DFT results

crystal & space group & method & volume [Å³/atom] \\
\hline
PtPdTi$_{2}$Ge$_{2}$ & P$\bar{4}$m2 & BEEF-vdW & 18 \\